Computed values

H abstraction from SiH₄* forming SiH₃* and H* on Rh(111) functionalized with 1.3 acac per nm² (1.57 nm² cell, acac: acetylacetonate) was studied in harmonic transition-state theory on RPBE//rev-vdW-DF2 (remark: it may split as it lands; the path may rise further; only an estimate, as no saddle converged; further bonds break past the saddle; the reactant is unbound in this method, so this means little), where its log10 of the forward rate constant in s⁻¹ (200 °C) equals 12.3, its log10 of the forward rate constant in s⁻¹ (300 °C) equals 12.3 and its log10 of the forward rate constant in s⁻¹ (400 °C) equals 12.3.

the elementary step CH₂C(O)O* + * → CHC(O)O* + H* on Ir(211) was studied in harmonic transition-state theory on optB88-vdW//rev-vdW-DF2 (remark: the same calculation in rev-vdW-DF2 missed its lab check on barriers), where its log10 of the forward rate constant in s⁻¹ (200 °C) equals 7.0, its log10 of the forward rate constant in s⁻¹ (300 °C) equals 8.2, its log10 of the forward rate constant in s⁻¹ (400 °C) equals 9.1 and its log10 of the backward rate constant in s⁻¹ (300 °C, per site at unit coverages) equals 6.8.

Within harmonic transition-state theory on rev-vdW-DF2, the reaction CH3OH* → CH3O* + H* on Ru(0001) precovered with 1.3 PhEt per nm² (1.59 nm² cell, PhEt: ethylbenzene) (remark: this method missed its lab check on clean surfaces' barriers) is found to have a log10 of the forward rate constant in s⁻¹ (200 °C) of 9.1, a log10 of the forward rate constant in s⁻¹ (300 °C) of 9.7, a log10 of the forward rate constant in s⁻¹ (400 °C) of 10.2 and a log10 of the backward rate constant in s⁻¹ (300 °C, per site at unit coverages) of 3.7.

Within harmonic transition-state theory on RPBE//rev-vdW-DF2, the Mo(321) surface reaction H* + AlCl* → HCl* + Al* (remark: no saddle, and the path may rise further) is found to have a log10 of the forward rate constant in s⁻¹ (200 °C, per site at unit coverages) of -10.5, a log10 of the forward rate constant in s⁻¹ (300 °C, per site at unit coverages) of -6.1 and a log10 of the forward rate constant in s⁻¹ (400 °C, per site at unit coverages) of -3.0.